Simulation summary

Ga-Nb co-doped m-ZrO2 (P21/c), 3.12 cat% Ga and 3.12 cat% Nb (stress-free, one quasi-random Zr30GaNbO64 cell) was studied in r2SCAN+rVV10 (remark: not checked against measurements), where its mean optical permittivity equals 4.92.

polar orthorhombic (Pca21) ZrO2 with La on 3.12% of the cation sites and Ta on 3.12% of the cation sites (stress-free, one quasi-random Zr30LaTaO64 cell) was studied in HSE06 (remark: not checked against measurements), where its mean optical permittivity equals 4.69.

Al+P co-substituted Hf0.5Zr0.5O2 with the tetragonal P42/nmc structure (cation-site fractions: 9.38% Al, 9.38% P) (stress-free, one quasi-random Hf13Zr13Al3P3O64 cell) was studied in r2SCAN+rVV10 (remark: not checked against measurements; the tetragonal cell is distorted, and is tetragonal only on average), where its mean optical permittivity equals 4.57.

aluminum-doped tetragonal Hf0.5Zr0.5O2 (space group P42/nmc) with Al on 12.5% of its cation sites and compensating vacancies on 3.12% of its O sites (clamped to the polar phase's (111) plane at +2% biaxial strain, in its own lowest orientation, one quasi-random Hf14Zr14Al4O62 cell) was studied in PBEsol (remark: not checked against measurements; the tetragonal cell is distorted, and is tetragonal only on average), where its mean optical permittivity equals 5.05.

cation–anion codoped Pca2₁ ZrO2 (La on 6.25% of cation sites, F on 3.12% of anion sites) (stress-free, one quasi-random Zr30La2O62F2 cell) was studied in HSE06 (remark: not checked against measurements), where its mean optical permittivity equals 4.59.

P21/c Hf0.5Zr0.5O2 with 6.25% of the cations replaced by Gd, charge-balanced by O vacancies at 1.56% site concentration (stress-free, one quasi-random Hf15Zr15Gd2O63 cell) was studied in PBEsol (remark: not checked against measurements), where its mean optical permittivity equals 5.04.

Within LDA, barium-doped tetragonal Hf0.25Zr0.75O2 (space group P42/nmc) with Ba on 6.25% of its cation sites and compensating vacancies on 3.12% of its O sites (stress-free, one quasi-random Zr23Hf7Ba2O62 cell) (remark: not checked against measurements; the tetragonal cell is distorted, and is tetragonal only on average) is found to have a mean optical permittivity of 5.38.

Within HSE06, Sc- and Ta-codoped o-Hf0.5Zr0.5O2 (Pca2₁), Sc at 3.12% and Ta at 3.12% of the cation sublattice (stress-free, one quasi-random Hf15Zr15ScTaO64 cell) (remark: not checked against measurements) is found to have a mean optical permittivity of 4.57.

Within PBEsol, P21/c HfO2 with 12.5% of the cations replaced by Pr, charge-balanced by O vacancies at 3.12% site concentration (stress-free, one quasi-random Hf28Pr4O62 cell) (remark: not checked against measurements) is found to have a mean optical permittivity of 4.87.

Within r2SCAN, Yb-substituted polar orthorhombic HfO2 with Yb on 18.8% of cation sites and 4.69% of the O sites vacant to compensate it (stress-free, one quasi-random Hf26Yb6O61 cell) (remark: not checked against measurements; the polar phase is strongly distorted; a more distorted form of the stress-free polar phase is lower) is found to have a mean optical permittivity of 4.51.

Within r2SCAN+rVV10, Ti-doped monoclinic HfO2 (P21/c) with 12.5% of cation sites substituted (stress-free, one quasi-random Hf28Ti4O64 cell) (remark: not checked against measurements) is found to have a mean optical permittivity of 4.84.

polar orthorhombic (Pca21) HfO2 with Al on 3.12% of the cation sites and Ta on 3.12% of the cation sites (stress-free, one quasi-random Hf30AlTaO64 cell) was studied in PBEsol (remark: not checked against measurements), where its mean optical permittivity equals 5.14.

Within r2SCAN, polar orthorhombic (Pca21) HfO2 with La on 6.25% of the cation sites and compensating vacancies on 1.56% of the O sites (stress-free, one quasi-random Hf30La2O63 cell) (remark: not checked against measurements) is found to have a mean optical permittivity of 4.68.

Within r2SCAN, tetragonal (P42/nmc) ZrO2 with In on 6.25% of the cation sites and compensating vacancies on 1.56% of the O sites (clamped to the polar phase's (001) plane at -2% biaxial strain, in its own lowest orientation, one quasi-random Zr30In2O63 cell) (remark: not checked against measurements) is found to have a mean optical permittivity of 5.05.

Within LDA, barium-doped tetragonal Hf0.5Zr0.5O2 (space group P42/nmc) with Ba on 3.12% of its cation sites and compensating vacancies on 1.56% of its O sites (clamped to the polar phase's (001) plane at +2% biaxial strain, in its own lowest orientation, one quasi-random Zr16Hf15BaO63 cell) (remark: not checked against measurements; the tetragonal cell is distorted, and is tetragonal only on average) is found to have a mean optical permittivity of 5.25.

erbium-doped tetragonal Hf0.5Zr0.5O2 (space group P42/nmc) with Er on 18.8% of its cation sites and compensating vacancies on 4.69% of its O sites (stress-free, one quasi-random Hf13Zr13Er6O61 cell) was studied in r2SCAN+rVV10 (remark: not checked against measurements; the tetragonal cell is distorted, and is tetragonal only on average; nearer to cubic than to tetragonal), where its mean optical permittivity equals 4.74.

Within LDA, Ti-substituted ZrO2 with the tetragonal P42/nmc structure and an Ti cation fraction of 12.5% (clamped to the polar phase's (001) plane at -2% biaxial strain, in its own lowest orientation, one quasi-random Zr28Ti4O64 cell) (remark: not checked against measurements) is found to have a mean optical permittivity of 5.80.

Within PBEsol, lanthanum and chlorine co-doped monoclinic ZrO2 (P21/c) with cation-site and anion-site dopant fractions of 3.12% and 1.56% respectively (stress-free, one quasi-random Zr31LaO63Cl cell) (remark: not checked against measurements) is found to have a mean optical permittivity of 5.35.

aluminum-doped tetragonal Hf0.5Zr0.5O2 (space group P42/nmc) with Al on 6.25% of its cation sites and compensating vacancies on 1.56% of its O sites (clamped to the polar phase's (111) plane at 0% biaxial strain, in its own lowest orientation, one quasi-random Hf15Zr15Al2O63 cell) was studied in r2SCAN+rVV10 (remark: not checked against measurements; the tetragonal cell is distorted, and is tetragonal only on average), where its mean optical permittivity equals 4.79.

Fe-substituted polar orthorhombic Hf0.5Zr0.5O2 with Fe on 18.8% of cation sites and 4.69% of the O sites vacant to compensate it (stress-free, one quasi-random Hf13Zr13Fe6O61 cell) was studied in PBEsol (remark: not checked against measurements; the gap is narrow, which makes responses unsure; an electronic state is unsure), where its mean optical permittivity equals 5.84.

the polar o-phase of ZrO2 (space group Pca2_1) doped with V at 12.5% of cation sites and charge-balanced by vacancies on 3.12% of cation sites (stress-free, one quasi-random Zr27V4O64 cell) was studied in LDA (remark: not checked against measurements), where its mean optical permittivity equals 5.80.

Within LDA, polar orthorhombic (Pca21) HfO2 with Ce on 6.25% of the cation sites, with the dopants filling adjacent cation planes in turn, normal to the polar phase's b axis (stress-free, Hf30Ce2O64 cell) (remark: not checked against measurements) is found to have a mean optical permittivity of 5.34.

Within HSE06, monoclinic (P21/c) ZrO2 with Si on 12.5% of the cation sites, with the dopants filling adjacent cation planes in turn, normal to the polar phase's c axis (stress-free, Zr28Si4O64 cell) (remark: not checked against measurements; the monoclinic phase is strongly distorted) is found to have a mean optical permittivity of 4.36.

P21/c Hf0.5Zr0.5O2 co-doped with 6.25% Y and 3.12% Ge on the cation sublattice, charge-compensated by vacancies on 1.56% of O sites (stress-free, one quasi-random Zr15Hf14Y2GeO63 cell) was studied in LDA (remark: not checked against measurements), where its mean optical permittivity equals 5.03.